At the PBE0-D3(BJ)//ωB97X-D3(BJ) level, gaseous GeHFCl2 (name: dichlorofluorogermane) (remark: not checked against measurements) shows an adiabatic ionization energy of 11.24 eV, an adiabatic electron affinity of 1.34 eV and an anion vertical detachment energy of 3.24 eV. According to ωB97M-V//ωB97X-D3(BJ), gaseous Co(CO)2(NCMe) (name: (acetonitrile)dicarbonylcobalt) (remark: not checked against measurements) has an adiabatic ionization energy of 5.45 eV. According to CCSD(T)//ωB97X-D3(BJ), gaseous ZrCl(OMe) (name: chloro(methoxo)zirconium) (remark: not checked against measurements; a ground state's spin is unsure) has an adiabatic ionization energy of 6.45 eV, a vertical electron affinity of 1.02 eV and an adiabatic electron affinity of 1.17 eV. At the r2SCAN-D4//ωB97X-D3(BJ) level, gaseous Zr(NEt2)2 (name: bis(diethylamido)zirconium) (remark: not checked against measurements; a ground state's spin is unsure) shows an adiabatic ionization energy (the cation is rearranged) of 4.95 eV, a vertical electron affinity of 0.23 eV and an adiabatic electron affinity of 0.35 eV. At the ωB97M-V//ωB97X-D3(BJ) level, gaseous PtH (name: platinum monohydride) (remark: not checked against measurements; includes a large, rough spin-orbit shift; spin-contaminated; the ion may have a lower form) shows an adiabatic ionization energy of 9.31 eV. According to ωB97M-V//ωB97X-D3(BJ), gaseous CH3CH2CHC(O)OH (remark: not checked against measurements) has an adiabatic ionization energy (the cation is rearranged) of 6.62 eV. At the ωB97M-V//ωB97X-D3(BJ) level, gaseous SeHEt (name: ethylhydridoselenium) (remark: not checked against measurements) shows an adiabatic ionization energy of 8.74 eV. At the B2GP-PLYP-D3(BJ)//ωB97X-D3(BJ) level, gaseous InCl(OtBu) (name: (tert-butoxo)chloroindium) (remark: not checked against measurements; the ion is at best metastable) shows an adiabatic ionization energy of 7.38 eV.